DFT results

| formula | case | theory | remark | lower bound on log10(r_uptake on W(110) / r_uptake on SiO2) at 150 °C | lower bound on log10(r_uptake on W(110) / r_uptake on SiO2) at 250 °C | lower bound on log10(r_uptake on W(110) / r_uptake on SiO2) at 350 °C | orders of magnitude by which uptake on W(110) is faster than on SiO2 at 150 °C, upper limit | orders of magnitude by which uptake on W(110) is faster than on SiO2 at 250 °C, upper limit | orders of magnitude by which uptake on W(110) is faster than on SiO2 at 350 °C, upper limit |
|---|---|---|---|---|---|---|---|---|---|
| bare W(110) versus amorphous SiO2 with 4.1 OH per nm² | initial uptake of HfI4 after the inhibitor butanal (100 Pa; a full layer wherever it stays), precursor at 10 Pa | transition-state theory on rev-vdW-DF2//r2SCAN+rVV10 (no better than guessing on published processes) | this method missed its lab check on sticking probabilities; first steps on ideal surfaces, not a film's selectivity; one patch of a glass that a learned potential made; the limits are for a further step that takes 1 s or no time; the reference surface relaxed to a lower form; the slab has a lower form; this approach missed its lab check on selectivity; uptake on W(110) is rough | -26.6 | -23.8 | -22.7 | -8.5 | -7.9 | -7.4 |